* gas-phase reaction ZrCp2Cl2 + H2O → ZrCpCl2(OH) + CpH: ωB97M(2)//PBE0-D3(BJ) (remark: not checked against measurements; the barrier from the reactants' complex may be much higher) single-step enthalpy barrier at 298 K from separated reactants 102.2 kJ/mol
* surface reaction CHCHC(O)CCHC(ads) + O(ads) → CCHC(O)CCHC(ads) + OH(ads) on Mo(110): rev-vdW-DF2 (remark: this method missed its lab check) activation barrier from reactants adsorbed at infinite separation 1.56 eV
* F solute at the Σ9(114)[1-10] STGB in fcc Ir, one solute per 1.25 nm² of boundary area: RPBE (remark: only its sign in r2SCAN was checked against measurements; the parted cell's thin grains changed as it relaxed) solute-induced change in the work of separation per solute atom in the Rice-Wang model, solute staying where cleavage leaves it (negative = embrittling) -1.42 eV
* sapphire (alumina), (V_O + V_O) complex, charge +1, spin 1/2, about Ci symmetry, nucleus: Al with 5 O at 1.80 to 1.97 Å, 2.92 Å from the atom with the most spin, mean of 2 alike: HSE06 (remark: the isotropic part lacks core polarization) smallest-magnitude principal value of the ²⁷Al hyperfine tensor 21.9 MHz, principal ²⁷Al hyperfine coupling of second-largest magnitude 22.0 MHz, largest-magnitude principal value of the ²⁷Al hyperfine tensor 36.4 MHz